According to r²SCAN+U, WMoH2Br4 (C2/m, monoclinic) has a mean atomic volume of 26 Å^3/atom.
According to r2SCAN, Ti3Ge (Pm-3m, cubic) has a volumetric mass density of 5.62 g cm⁻³, an energy relative to competing phases of 86 meV per atom, a crystal binding energy relative to isolated atoms of 4.90 eV/atom and a density of states at the Fermi energy of 0.84 per eV per atom.
At the r2SCAN level, MgBeO2 (I-42d, tetragonal) shows a magnetization M of 0.0 μB/atom.
According to PBE, Mg4Ag7Ga5 (P-43m, cubic) has a G of 11 GPa and an E of 30 GPa.
At the r2SCAN level, MoRuP (P-62m, hexagonal) shows a volumetric mass density of 9.32 g cm⁻³, an energy relative to competing phases of 43 meV per atom, a crystal binding energy relative to isolated atoms of 5.62 eV/atom and a density of states at the Fermi energy of 0.63 per eV per atom.
At the DD-RSH-CAM level, KH (Fm-3m) shows a calculated Eg of 6.5 eV.
According to PBE, Zr2PdAu3Zn2 (P4/nmm) has a G of 12 GPa and an E of 35 GPa.
According to HSE06, BaZnGe2Se6 (P1, triclinic) has a calculated Eg of 2.6 eV.